{"compound": "SnSiO4", "space_group": "P6_3mc, no. 186", "method": "MS2", "volume [Å^3/atom]": 22.3}